Computed values

According to PBEsol, Sb substituting for S (site 2 of 3) in Mg2Zn4S3Te3 (P3m1) (1 in 9) (remark: doubtful: the moment doesn't fit the electron count, so bands are partly filled on this k-mesh) has a total spin moment ms of the cell of 0.504 μB and a max. atomic spin moment ms of 0.077 μB.